DFT results

Ga1 Pt2 Y2 (space group P4/mbm)
functional: PET-OMAD-S (machine-learned potential)
formation energy per atom: -1.04 eV atom⁻¹

Bi1 Ge2 In1 Te5 (space group P3m1), Zn_In, 1 out of 4
functional: rVV10
near-Fermi-level density of states (DOS, window half-width ≈ 0.4 eV): 0.270 states/eV per atom

Ga1 Mg3 (space group P-6m2), (11-20)-oriented surface, 7.9 Å slab
functional: hybrid DFT (HSE06)
remark: doubtful
near-Fermi-level density of states (DOS, window half-width ≈ 0.2 eV): 0.304 states/eV per atom

O4 Pb3 (space group Pbam), (100)-oriented surface, 6.8 Å slab
functional: HISS
conduction band minimum below the vacuum level: 3.99 eV

Co1 Hf3 (space group Cmcm)
functional: hybrid DFT (HSE06)
near-Fermi-level density of states (DOS, window half-width ≈ 0.4 eV): 0.873 states/eV per atom

MgHg2Zn2Te5 (space group Imm2), (100) surface, 8.9 Å film
functional: hybrid DFT (HSE06)
calculated min. direct gap: 1.708 eV

Nb2Ni7 (space group C2/m)
functional: MACE-MPA-0 (machine-learned potential)
Hill shear modulus: 87.82 GPa
aggregate Young's modulus Y (VRH): 233.5 GPa
Poisson's ratio (Voigt–Reuss–Hill average): 0.329

Al4 Cu2 Ir2 Ru1 (space group I-4m2), (100)-oriented surface, 4.0 Å slab
functional: hybrid DFT (HSE06)
remark: doubtful
calculated min. direct gap: 0.297 eV

Ag3 Cr1 Se4 (space group P-43m)
functional: PBEsol+SOC
near-Fermi-level density of states (DOS, window half-width ≈ 0.4 eV): 0.512 states/eV per atom
largest on-site spin moment: 1.677 Bohr magnetons
magnitude of the largest atomic orbital magnetic moment: 0.016 Bohr magnetons

HgGeSe (space group P21/m)
functional: DFT (PBEsol)
lowest optical phonon frequency at Γ (imaginary shown as negative): -87.69 cm^-1

Ba1 Li2 Si1 Te4 (space group I-42m), (100)-oriented surface, 3.7 Å slab
functional: HSEsol
conduction band minimum below the vacuum level: 3.44 eV

Co2 Ni1 Te4 (space group I4_1/amd), neutral Co_Ni, 28 atoms/cell
functional: DFT (PBEsol)
remark: doubtful: it relaxed to a cell whose proportions differ from the given one's by over 8%
near-Fermi-level density of states (DOS, window half-width ≈ 0.4 eV): 0.480 states/eV per atom

Mo1 Nb2 W1 (space group Fm-3m)
functional: BEEF-vdW
remark: doubtful: it includes the strain energy of another functional's geometry
formation energy per atom: -0.08 eV atom⁻¹

As4 Ga1 In5 P2 (space group P3m1), neutral As_P (next to 4 In), 36-site supercell, all Δμ = 0 relative to the elemental phases
functional: AM05
remark: doubtful: it includes the strain energy of another functional's geometry
defect formation energy: -0.01 eV

C2 Cr3 N2 Ni3 (space group Cm)
functional: AM05
near-Fermi-level density of states (DOS, window half-width ≈ 0.4 eV): 0.779 states/eV per atom
largest on-site spin moment: 0.042 Bohr magnetons

Ag1 Mg1 Pt1 Zr1 (space group F-43m)
functional: r²SCAN+SOC
near-Fermi-level density of states (DOS, window half-width ≈ 0.4 eV): 0.597 states/eV per atom